DFT results

Crystal & Space group & System & Method & Remark & Result & experiment \\
\hline
tetragonal SnSe & I4/m & -1.6% (001) biaxial strain & HSE06 & - & calculated energy band gap 1.48 eV & unstrained SnSe (orthorhombic, Pnma): band gap = 0.9 eV \\
Ni7Mg & Fm-3m & +0.5% biaxial strain in the (001) plane & PBEsol & doubtful & net spin moment 0.37 Bohr magnetons per atom & - \\
tetragonal NbFe2Ni5 & I4/mmm & - & r2SCAN & - & average DOS within approximately ±0.2 eV of the Fermi level 0.627 states/eV per atom; near-E_F spin polarization -75.33 %; polycrystalline shear modulus in the Voigt-Reuss-Hill approximation 81.83 GPa; Young's modulus E in the Hill approximation 216.2 GPa; c11 353.4 GPa; c12 80.55 GPa & - \\
orthorhombic ScRh4In3 & Pmmm & - & PBEsol & - & atomic volume 16.2 Å^3/atom & - \\